{"compound": "zinc blende ZnS", "experimental value": "formation enthalpy = -205.98 kJ/mol (298 K, more stable of two crystalline forms)", "method": "PBE+D3(BJ)", "remark": "doubtful: it includes the strain energy of another functional's geometry", "formation energy [eV per atom]": -0.91}
{"compound": "Al8 Cd2 Gd1 Ir2", "space_group": "Cmcm, #63", "method": "PBE+U", "formation energy [eV per atom]": -0.45}
{"compound": "Cd2SeTe", "space_group": "R3m", "method": "GGA-PBE", "formation energy [eV per atom]": -0.49}
{"compound": "Co1 Ge1 Ni1 Si1", "space_group": "Pm, #6", "method": "SevenNet-0 (machine-learned potential)", "formation energy [eV per atom]": -0.41}